Simulation summary

A 2D form of ZrSn$_3$S$_8$ (uniaxial ΔL/L$_0$ = +1.5% along the in-plane direction orthogonal to a shortest lattice vector) was studied in DFT-LDA (remark: doubtful: the differences between the cells may be largely numerical noise or rounding), where its directionally averaged hole effective mass (harmonic mean) equals 0.353 m0.

CdSnO$_2$ (P2$_1$/m, No. 11) (under 3 GPa pressure) was studied in PBE+D3(BJ) (remark: doubtful: the gap is so narrow that the bands may be inverted), where its directionally averaged hole effective mass (harmonic mean) equals 0.747 m0.

Within GLLB-SC, Ga$_3$Al$_2$P$_4$As (Cm, No. 8) is found to have a directionally averaged hole effective mass (harmonic mean) of 0.304 m0.

Within DFT (PBEsol), a sheet of WMoSe4 (+1% biaxial strain in its plane) is found to have a directionally averaged hole effective mass (harmonic mean) of 0.513 m0, a strain energy of 2.623 meV atom⁻¹ and a mean in-plane 2D stress (positive = tensile) of 1.417 N/m.

InAl$_3$N$_4$ (P3m1, No. 156) was studied in PBE+D4, where its directionally averaged hole effective mass (harmonic mean) equals 0.708 m0.

A 2D form of In$_5$GaTe$_2$Se$_4$ (in-plane strain: -1.5%, biaxial) was studied in revPBE, where its directionally averaged hole effective mass (harmonic mean) equals 0.233 m0.

Within DFT-LDA, SiC (P63/mmc) (on the lattice of GeC) is found to have a directionally averaged hole effective mass (harmonic mean) of 0.566 m0. In experiments on SiC (6H, P63mc), the hole mass is 1 m_e (p-type, Hall measurements).

SiO$_2$ (Cc, No. 9) (+3% axial strain along [010] at fixed cross-section) was studied in DFT (PBE) (remark: doubtful), where its directionally averaged hole effective mass (harmonic mean) equals 2.132 m0.

WMoS$_4$ (Pm, No. 6) ((001) biaxial strain, ε$_∥$ = +2.25%, ε$_⊥$ = 0) was studied in DFT (r2SCAN), where its directionally averaged hole effective mass (harmonic mean) equals 0.585 m0.

Within GFN1-xTB (tight binding), MoSSe (P3m1, No. 156) (under biaxial strain of +0.75% in the (0001) plane) (remark: doubtful: it relaxed to a cell whose proportions differ from the given one's by over 8%) is found to have a directionally averaged hole effective mass (harmonic mean) of 1.414 m0, a strain energy of 1.128 meV atom⁻¹ and an average of the two in-plane principal stresses (tension taken as positive) of 1.242 GPa.

AgAuRe$_2$O$_8$ (I$\bar{4}$, No. 82) was studied in DFT (r2SCAN) (remark: doubtful), where its directionally averaged hole effective mass (harmonic mean) equals 3.736 m0.

cubic SrHfO$_3$ (Pm$\bar{3}$m, No. 221) was studied in DFT (PBEsol) (remark: doubtful), where its directionally averaged hole effective mass (harmonic mean) equals 1.240 m0.

Within DFT-LDA, HgZn$_3$S$_4$ (Cm, No. 8) is found to have a directionally averaged hole effective mass (harmonic mean) of 0.334 m0.

Within DFT (PBE), MgLa$_2$TiO$_6$ (P2$_1$/c, No. 14) (under 6 GPa pressure) is found to have a directionally averaged hole effective mass (harmonic mean) of 1.156 m0.

CaPbZrTiO$_6$ (Amm2, No. 38) was studied in DFT-LDA (remark: doubtful), where its directionally averaged hole effective mass (harmonic mean) equals 4.850 m0.

NaLiMg$_2$F$_6$ (Amm2, No. 38) (under 10 GPa pressure) was studied in MS2, where its directionally averaged hole effective mass (harmonic mean) equals 2.238 m0.

Within DFT (PBE), Ge$_2$SiN$_4$ (Pm, No. 6) (strained +3.6% in shear between [001] and [010]) (remark: doubtful) is found to have a directionally averaged hole effective mass (harmonic mean) of 1.521 m0.

SrCaSn$_2$O$_6$ (P4/mmm, No. 123) was studied in DFT (PBEsol) (remark: doubtful), where its directionally averaged hole effective mass (harmonic mean) equals 0.983 m0.

Within PBE+D3(BJ), Sn$_2$S$_3$Se (P3m1, No. 156) (remark: doubtful: the gap is so narrow that the bands may be inverted) is found to have a directionally averaged hole effective mass (harmonic mean) of 0.576 m0.

Within DFT (PBEsol), pyrite-type RuS$_2$ (Pa$\bar{3}$, No. 205) (under 6 GPa pressure) is found to have a directionally averaged hole effective mass (harmonic mean) of 0.875 m0.

HfGeO$_4$ (Cmmm, No. 65) was studied in SCAN, where its directionally averaged hole effective mass (harmonic mean) equals 1.664 m0.

Within DFT (PBEsol), TaNbO$_5$ (Pmn2$_1$, No. 31) ((001) biaxial strain, ε$_∥$ = +3%, ε$_⊥$ = 0) is found to have a directionally averaged hole effective mass (harmonic mean) of 2.137 m0, a strain energy of 28.78 meV atom⁻¹ and an average of the two in-plane principal stresses (tension taken as positive) of 9.887 GPa.

Within AM05, InAlN$_2$ (P3m1, No. 156) (under biaxial strain of +1% in the (0001) plane) is found to have a directionally averaged hole effective mass (harmonic mean) of 0.395 m0.

Within DFT (PBEsol), GeSiO4 (Cmmm) is found to have a directionally averaged hole effective mass (harmonic mean) of 1.276 m0.